DFT results

According to r2SCAN, Mn2OICl [I4mm] has a density of 4.20 g/cm³, an energy relative to competing phases of 93 meV per atom and an E_coh of 3.77 eV atom⁻¹.
According to r2SCAN, Lu4NiGa [Imm2] (nonmagnetic calculation) has a density of 10.02 g/cm³, an E_coh of 4.54 eV atom⁻¹ and an electronic DOS g(E_F) of 0.635 per eV per atom.
At the PBE level, NaZnF3 [Pm-3m] shows a density of 3.63 g/cm³, an energy relative to competing phases of 67 meV per atom and an E_coh of 3.56 eV atom⁻¹.
At the r2SCAN level, Zr2NiP2 [P63/mmc] shows a density of 6.27 g/cm³, an E_coh of 5.98 eV atom⁻¹ and an electronic DOS g(E_F) of 0.15 per eV per atom.
At the PBE level, Li4Tl2BiSb [P4/mmm] shows a density of 7.04 g/cm³, an energy relative to competing phases of 22 meV per atom, an E_coh of 2.36 eV atom⁻¹ and an electronic DOS g(E_F) of 0.004 per eV per atom.
According to r2SCAN, NaOCN [Pmn21] has a density of 2.00 g/cm³ and an E_coh of 5.10 eV atom⁻¹.
According to r2SCAN+U, AlCrF5 [C2/c] has a density of 3.44 g/cm³ and an energy relative to competing phases of 12 meV per atom.
At the r2SCAN+U level, LiCrO(AsO4) [Pc] shows a density of 3.85 g/cm³.
At the r2SCAN level, Ti3AuH3 [Pm-3n] shows a density of 7.80 g/cm³, an energy relative to competing phases of -1 meV per atom, an E_coh of 4.01 eV atom⁻¹ and an electronic DOS g(E_F) of 0.34 per eV per atom.
At the r2SCAN+rVV10 level, ZnIn2Te4 [I-42m] shows a density of 5.69 g/cm³, an energy relative to competing phases of -14 meV per atom and an E_coh of 2.90 eV atom⁻¹. In the lab, ZnIn2Te4 (defect chalcopyrite, I-4) shows a density of 5.83 g/cm³.
According to r2SCAN+rVV10, TlBiTe2 [R-3m] has a density of 8.00 g/cm³, an energy relative to competing phases of -36 meV per atom and an E_coh of 2.82 eV atom⁻¹. Measurements on TlBiTe2 (R-3m) find a density of 8.15 g/cm³ (X-ray density).
According to r2SCAN, CsCl-type MnHg [Pm-3m] has a density of 11.62 g/cm³, an E_coh of 1.80 eV atom⁻¹ and an electronic DOS g(E_F) of 0.458 per eV per atom.
According to PBEsol, BiMnVO5 [P-1] has a density of 5.99 g/cm³.
At the r2SCAN level, ThCoB4 [Cmmm] shows a density of 8.73 g/cm³, an energy relative to competing phases of 123 meV per atom, an E_coh of 6.41 eV atom⁻¹ and an electronic DOS g(E_F) of 0.16 per eV per atom.
At the r2SCAN+rVV10 level, LaThSb [P4/nmm] shows a density of 8.46 g/cm³, an E_coh of 5.34 eV atom⁻¹ and an electronic DOS g(E_F) of 1.025 per eV per atom.
According to PBEsol, CoNi14In7 [C2/m] has a density of 9.33 g/cm³ and an electronic DOS g(E_F) of 0.84 per eV per atom.
At the r2SCAN level, ordered Sr0.5Ca0.5H2 [P21/m] shows a density of 2.74 g/cm³, an energy relative to competing phases of 12 meV per atom and an E_coh of 2.86 eV atom⁻¹.
At the r2SCAN+rVV10 level, Cs2FeSbSe4 [C2/m] shows a density of 4.21 g/cm³, an energy relative to competing phases of 66 meV per atom and an E_coh of 3.36 eV atom⁻¹.
According to r2SCAN, CaCuAuGa2 [P4/nmm] has a density of 7.72 g/cm³, an energy relative to competing phases of 37 meV per atom, an E_coh of 3.50 eV atom⁻¹ and an electronic DOS g(E_F) of 0.43 per eV per atom.
According to r2SCAN+rVV10, GdCu2Ge2 [I4/mmm] has a density of 8.56 g/cm³, an energy relative to competing phases of -73 meV per atom, an E_coh of 4.70 eV atom⁻¹ and an electronic DOS g(E_F) of 0.23 per eV per atom.
At the r2SCAN level, Cs2PbMo2O8 [P-3m1] shows a density of 4.93 g/cm³ and an E_coh of 5.02 eV atom⁻¹.
At the r2SCAN+U+rVV10 level, WMoBr4Cl2 [C2/m] shows a density of 4.90 g/cm³ and an energy relative to competing phases of 30 meV per atom.
According to r2SCAN, SrMgP2O7 [P21/c] has a density of 3.39 g/cm³, an energy relative to competing phases of 0 meV per atom and an E_coh of 5.65 eV atom⁻¹.
According to r2SCAN, ThPSe [P4/nmm] has a density of 8.07 g/cm³, an E_coh of 5.59 eV atom⁻¹ and an electronic DOS g(E_F) of 0.20 per eV per atom.